Computed values

## K2 Li2 Te4 Zr1 (space group C222), substitutional scandium on the zirconium site, 1-in-4 replacement
r2SCAN meta-GGA results
remark: doubtful
M_tot per cell: 0.249 Bohr magnetons
largest single-site spin moment (m_max): 0.044 Bohr magnetons

## Ga2 Hf1 Zr2 (space group P4/mbm)
DFT-LDA results
calculated energy band gap: 0.00 eV

## As1 Sb1 Sn1 Zn1 (space group Cc)
r2SCAN meta-GGA results
a: 8.618 Å
b lattice parameter: 8.628 Å
c-axis length: 7.447 Å

## (100)-oriented Au1 Ga2 Pt2 surface (space group P4/mbm), film thickness 11.1 Å
HSE06 hybrid DFT results
vacuum work function: 4.92 eV

## (110)-oriented P1 S4 Sc4 surface (space group I4/m), film thickness 5.8 Å
HSEsol results
vacuum work function: 3.59 eV

## Be3 Cd1 S7 Zn3 (space group R3m), neutral beryllium vacancy defect (site 1 of 3), 42 atoms per supercell, pure elements as reference
r2SCAN meta-GGA results
formation enthalpy: 4.62 eV

## SrCaMgP2 (space group Cmc21)
DFT (PBEsol) results
K_0: 48 GPa

## Hf3 Ta3 V1 Zr2 (space group R3)
HSE06 hybrid DFT results
remark: doubtful: it includes the strain energy of another functional's geometry
E_form: 0.14 eV atom⁻¹

## WTaAs3 (space group C2/m)
PET-OMat-S (machine-learned potential) results
atomic volume: 18.6 Å3/atom

## (100)-oriented Bi1 Hf1 Zr1 surface (space group Pnma), film thickness 11.2 Å
HSE06 hybrid DFT results
calculated energy band gap: 0.00 eV

## Co1 Ru1 V6 (space group Pm-3)
MS-PBEl results
average DOS within approximately ±0.4 eV of the Fermi level: 0.853 states/eV per atom

## (110)-oriented Mg1 Te4 Y2 surface (space group C2/m), film thickness 12.2 Å
DFT (PBEsol) results
E_vac − E_VBM: 5.23 eV

## Ge5 Si9 Sn2 (space group P1), substitutional gallium on the tin site (next to 2 Ge and 2 Si), 1-in-4 replacement
GFN1-xTB (tight binding) results
calculated E_gap (HOMO-LUMO): 0.000 eV

## Cu1 Ge4 La2 Pt1 (space group Amm2)
PET-MAD-S 1.6 (machine-learned potential) results
remark: without LO-TO splitting
top zone-centre optical mode: 220 cm⁻¹

## B2 Fe2 Pt1 (space group P4/mbm)
DFT (PBEsol) results
K_0: 262 GPa

## (010)-oriented Cs1 F5 Rb4 surface (space group C2/m), film thickness 4.0 Å
DFT-LDA results
remark: doubtful: it includes the strain energy of another functional's geometry
surface energy per unit area: 0.42 J/m^2

## Cu4 Pt3 (space group R3)
vdW-DF results
average DOS within approximately ±0.4 eV of the Fermi level: 0.668 states/eV per atom

## boron monoselenide (space group P-3m1), 2D form, 3L
DFT-LDA results
m_h* (harmonic average over directions): 2.680 mₑ

## MgY3Ir2RhZn2 (space group Amm2), (010) surface, 18.5 Å film
HSE06 hybrid DFT results
calculated energy band gap: 0.00 eV

## As6 Ga1 In6 N1 (space group P1), neutral arsenic vacancy defect (site 4 of 6), calculated in a cell of 42 atoms
r2SCAN meta-GGA results
calculated E_gap (HOMO-LUMO): 0.000 eV

## Mg4Zr5 (space group I4/mmm)
PET-OMat-S (machine-learned potential) results
G_VRH: 25.05 GPa
isotropic Young's modulus in the Voigt–Reuss–Hill (VRH) scheme: 66.01 GPa
elastic constant C11: 117.1 GPa
elastic constant C12: 21.91 GPa
elastic constant C13: 44.33 GPa
elastic constant C33: 87.28 GPa

## stannite-type Cu2CdSiTe4, substitutional arsenic on the cadmium site, 1-in-4 replacement
DFT (PBEsol) results
substitutional energy: 1.88 eV

## LN-type zinc tin trioxide
DD-r2SCANH results
calculated largest energy gap near the Fermi level: 4.129 eV
calculated E_gap (HOMO-LUMO): 4.129 eV
measured: band gap 3.4 eV

## In8 P7 Sb1 (space group R3m), neutral indium vacancy defect (site 1 of 8), 48 atoms per supercell, pure elements as reference
r2SCAN+D3(BJ)-ATM results
formation enthalpy: 4.47 eV